Simulation summary

1. interstitial oxygen near the interface between amorphous Al2O3 and bixbyite In2O3(001), at a depth of 0.4 Å in amorphous Al2O3 from interface 2, bonded to 2 Al + 1 In for q = +2 and to 4 Al for q = -2: TASK (remark: one site in one model; a metastable level in HSE06; the defect moves or rebonds away from this site; its depth differs with its charge; the same calculation in HSE06 missed its lab check) ε(0/-1) relative to the valence band maximum of bixbyite In2O3 1.66 eV, ε(-1/-2) relative to the valence band maximum of bixbyite In2O3 1.61 eV